When Y2WO6 (space group C2/c) is calculated with r2SCAN, the magnetic moment is 0.0 μB per atom.

We ran BEEF-vdW on tantalum(II) oxide (space group Pm-3m) (compare: mixture) and found that its formation energy in BEEF-vdW is -1.911 eV per atom, its spread of the formation energy over BEEF-vdW's ensemble is 0.235 eV per atom, its spread of the energy above the mixture of its competing phases is 38 meV per atom and its share of the ensemble in which it lies below the mixture of its competing phases is 24 %.

We ran r2SCAN+U on Mg4TiO5 (space group C2/m) and found that its volume is 10 Å³ per atom.

When Tl2TiF6 (space group R-3m) is calculated with r2SCAN, the magnetic moment is 0.0 μB per atom.